Calculated properties

Q: What does r2SCAN+rVV10//rev-vdW-DF2 give for the reaction Ir(acac)* → Ir* + acac* on Al/Ir-terminated IrAl(110) (acac: acetylacetonate) (remark: this method puts whole depositions too far uphill)?
A: The reaction energy (each species adsorbed separately) is 0.25 eV.

Q: What does rev-vdW-DF2//r2SCAN+rVV10 give for the ligand transfer F* + HCOOH → HCOO* + HF, which hands HCOO to a top Hf atom (originally bonded to 5 F and 3 O) on fluorinated m-HfO2(-111) with 18.3 F/nm² (in-plane supercell area: 1.31 nm2) (remark: r2SCAN+rVV10 missed its lab check on barriers; the product has a lower form; the saddle may be that of another motion; the starting site has a lower form; the surface is metastable, as it has a lower form)?
A: The overall barrier (largest rise from any state to a later one, desorption included) is 1.66 eV.

Q: What does LDA on PBEsol geometries give for atomic site-swapping disorder in AlRe2 (space group I4/mmm) (S_LRO = 0.74, versus 1 for the ordered crystal and 0 for random site occupancy) (remark: a cell changed shape, which a film might not allow)?
A: The density of states at the Fermi level is 0.49 states/(eV atom) and the energy above the perfect crystal is 0.144 eV/atom.

Q: What does ωB97X-D3(BJ) give for the reactant complex of the gas-phase reaction Si(CH3)3(NHSi(CH3)3) + Si(OH)(NH2)3 → Si(CH3)3(OSi(NH2)3) + Si(CH3)3(NH2) (singlet; second reactant: a molecular model of a silanol on nitride; surface modeled: silicon nitride)?
A: The entropy at 298 K and 1 bar relative to the separated reactants is -192.5 J/(mol K) and the total Hirshfeld charge on the first reactant's atoms is 0.04 e.

Task: estimate the PBE0-D3(BJ)/SMD//B3LYP-D4 result for HF-mediated Si–O bond scission in the SiO2 model cluster Si(OSiH3)(OH)2-OSiH3 in water (no further explicit waters, etchant at 1 mol/L, associative path) (remark: this method missed its lab check).
Answer: Gibbs energy of the reactant complex relative to the separated reactants (25 °C) 6.8 kJ/mol, Gibbs energy of the first transition state relative to the separated reactants (Si-F forms and H transfer, 25 °C) 102.6 kJ/mol, Gibbs energy of the intermediate relative to the separated reactants (adduct, 25 °C) 15.0 kJ/mol, Gibbs energy of the second transition state relative to the separated reactants (Si-O breaks and H transfer, 25 °C) 95.0 kJ/mol and Gibbs energy of the product complex relative to the separated reactants (25 °C) -4.3 kJ/mol

Task: estimate the PBEsol on r2SCAN geometries result for [0001](10-10) slip in ZnS (zinc sulfide) (space group P63mc) (interplanar spacing 2.20 Å at the slip plane) (remark: not checked against measurements; a relaxation didn't converge; the crystal came apart on this path, so it's no barrier to slip).
Answer: unstable stacking fault energy (relaxed only along the normal) 1432 mJ/m²

Q: What does r2SCAN on PBEsol geometries give for W65O35 with an amorphous structure (formed by rapid cooling of the melt) (remark: its elements have begun to separate, so it may depend on the cell's size; not fully relaxed; a learned potential made the glass)?
A: The density of states at the Fermi level is 0.43 states/(eV atom).

Q: What does harmonic transition-state theory on r2SCAN+rVV10//rev-vdW-DF2 give for the reaction Ru(CH3C(O)CC(CH3)O)(acac)(CO)2* → Ru(acac)(CO)2* + CH3C(O)CC(CH3)O* on Al-terminated RuAl(100) (acac: acetylacetonate) (remark: the same calculation in rev-vdW-DF2 missed its lab check on barriers; a bond is so stretched that an adsorbate may be little more than its pieces; the barrier may be too low, as DFT didn't follow the whole path)?
A: The log10 of the forward rate constant in s⁻¹ (200 °C) is 5.6, the log10 of the forward rate constant in s⁻¹ (300 °C) is 7.0 and the log10 of the forward rate constant in s⁻¹ (400 °C) is 7.9.

Q: What does r2SCAN-D4//ωB97X-D3(BJ) give for the SrH + H⁺ + 2e⁻ channel in the electron ionization of gas-phase SrH2 (remark: not checked against measurements)?
A: The thermochemical threshold energy at 0 K is 15.95 eV.

Q: What does r2SCAN give for AlNZr3 (space group Cmcm) (relaxed using the r2SCAN functional, a the shortest axis and b the longest)?
A: The product ρλ of resistivity and mean free path (constant mean free path, along a) is 8.42 ×10⁻¹⁶ Ω m², the product ρλ of resistivity and mean free path (constant mean free path, along b) is 54.6 ×10⁻¹⁶ Ω m², the product ρλ of resistivity and mean free path (constant mean free path, along c) is 19.1 ×10⁻¹⁶ Ω m² and the product ρλ of resistivity and mean free path (constant mean free path, from the conductivity's mean over directions) is 15.8 ×10⁻¹⁶ Ω m².

Task: estimate the r2SCAN result for oxygen vacancy in Ru(0001)/a-HfO2/Ru(0001) stack (interface #2, 2.3 Å from the electrode's outermost atomic layer, first shell of 3 Hf and 1 Ru, 10.5×10¹³/cm²) (remark: one site in one model; the defect moves or rebonds away from this site; includes another atom's leaving its site; not checked against measurements).
Answer: formation energy at the electrode's Fermi level (against O2 molecules) 3.94 eV, scavenging energy to move this site's O into the electrode (negative if favourable) (between the electrode's inner atoms) 4.86 eV and energy to move this site's O to the nearer interface (negative if favourable) 0.68 eV

Task: estimate the LAK on r2SCAN geometries result for Mg-doped InAs (F-43m, 2.8×10²⁰ cm⁻³, 1.56% of In sites substituted) (without spin-orbit coupling, r2SCAN+rVV10 cell size and shape kept as before doping, periodically spaced neutral dopants) (remark: not checked against measurements).
Answer: Fermi level below the valence band edge 0.109 eV and Fermi level below the conduction band edge 0.724 eV

Task: estimate the optB88-vdW//r2SCAN+rVV10 result for the reaction Mo(PhEt)2 → C16H19Mo* + H* (by C-H scission; Mo(PhEt)2 = bis(ethylbenzene)molybdenum) at a full inhibitor layer of butanal (bound by butanal → C4H7O* + ½ H2; 4.0 per nm²), less one molecule per cell, on bare tungsten(110) (1.48 nm² periodic slab model) (remark: not checked against measurements).
Answer: transition-state energy (relative to the separated reactants) -0.45 eV, activation barrier (from the adsorbed state) 0.79 eV, shift of the transition-state energy by the inhibitor (inhibited less uninhibited surface, each at its best site) 2.43 eV and reaction energy (from the separated reactants to the adsorbed products) -1.35 eV

Q: What does r2SCAN+rVV10//rev-vdW-DF2 give for SiBr2CH3* → SiBrCH3* + Br* on Si-terminated HfSi(210) (b < c < a) (remark: not checked against measurements)?
A: The reaction energy (each species adsorbed separately) is -0.23 eV.

Q: What does ωB97M-V//ωB97X-D3(BJ) give for the gas-phase reaction Si(CH3)3(N(CH3)2) + Si(OH)2(OSiH3)2 → Si(CH3)3(OSi(OH)(OSiH3)2) + HN(CH3)2 (second reactant: a molecular model of a geminal silanol; surface modeled: silica) (remark: not checked against measurements)?
A: The activation enthalpy at 298 K (from separated reactants, singlet path) is 18.5 kJ/mol.

Task: estimate the BEEF-vdW on rescaled rev-vdW-DF2 geometries result for outward diffusion of N at the Ta(110) surface (1.6 N atoms/nm², from its most stable site 2.15 to 4.3 Å deep to that up to 2.15 Å deep).
Answer: overall barrier (without zero-point energy) 1.89 eV

Q: What does PBEsol give for rutile TiO2 with 1 Be for Ti and 1 O vacancy in 12 formula units (lowest arrangement found, stress-free, space group P1) (remark: not checked against measurements)?
A: The lowest zone-center optical phonon (35-atom cell, no LO-TO splitting) is 33 cm-1 and the highest zone-center optical phonon (35-atom cell, no LO-TO splitting) is 946 cm-1.

Q: What does HSE06 ΔSCF on r2SCAN+rVV10 geometries give for an O atom (bonded to H and C, and to Zr of the surface; donating an H bond to O) of intact adsorbed EtOH on hydroxylated monoclinic ZrO2(-111), with 4.5 bridging OH per nm² (coverage 0.75 per nm²) (remark: its lab check passed, but had no case like this; a bond of the surface opens)?
A: The core-level O 1s binding energy (from the vacuum level of the adsorbate-free surface, calibrated to one measured line) is 537.20 eV and the core-level O 1s binding-energy shift (relative to the substrate's own line) is 2.57 eV.

Task: estimate the B2GP-PLYP-D3(BJ)//ωB97X-D3(BJ) result for the gas-phase dissociative electron attachment e⁻ + V(OMe)3 → V(OMe)2⁻ + OCH3 (remark: not checked against measurements; spin-contaminated).
Answer: thermochemical threshold energy at 0 K 3.31 eV

Task: estimate the r2SCAN+rVV10//rev-vdW-DF2 result for cyclo[CH2CH2CH2CH2CH2CH2](ads) on Mo3Si(110), Si-terminated (remark: the same calculation in rev-vdW-DF2 missed its lab check).
Answer: adsorption energy (negative if bound) -0.56 eV and formation energy (against CH4(g) and H2(g)) 3.78 eV

Q: What does HSE06-D3(BJ) on r2SCAN+rVV10 geometries give for the system of one N atom and a single unsupported 1H-MoS2 sheet without defects (remark: r2SCAN+rVV10 missed the one such barrier measured; bonds of the sheet break open; a trap on the path costs more to leave; the atom probably desorbs more easily than it passes; partly strain, at r2SCAN+rVV10's lattice constant)?
A: The barrier to pass through the sheet from where it lands is 1.22 eV.

Q: What does HISS give for interstitial H in amorphous InGaZnO4 (Fermi level at the conduction band minimum, against ½H2) (remark: a learned potential made the glass; not checked against measurements)?
A: The standard deviation over sites of the formation energy (charge +1) is 0.28 eV and the standard deviation over sites of the formation energy (charge -1, counting only the hydride at -1) is 0.37 eV.

Task: estimate the PBEsol ΔSCF on r2SCAN geometries result for an O atom (bonded to 2 Si at 1.62 to 1.67 Å with an angle of 127°; 2.6 Å from the defect's centre; 4.1 Å into the amorphous SiO2 from the electrode's outer plane) at an O vacancy (3.8 Å into the amorphous SiO2 from the electrode's outer plane) in a stack of Ru(0001)/a-SiO2/Ru(0001) MIM structure with 1.1 added oxygen atoms per nm² (remark: atoms' shifts narrowly missed their lab check; one small model of the interface).
Answer: core-level O 1s binding-energy shift (relative to the same atom without the defect) -0.41 eV, initial-state part of the O 1s shift (relative to the same atom without the defect) -0.07 eV and final-state (screening) part of the O 1s shift (relative to the same atom without the defect) -0.34 eV

Task: estimate the CCSD(T)//ωB97X-D3(BJ) result for gaseous GeClI (name: chloroiodogermylene) (remark: not checked against measurements; probably a little low, as the bonds to iodine come out too short).
Answer: vertical electron affinity 1.43 eV and anion vertical detachment energy 1.82 eV